Simulation summary

formula	symmetry	theory	formation energy per atom [eV per atom]
BaCa2Sb2	I4/mmm	r2SCAN+rVV10	-1.13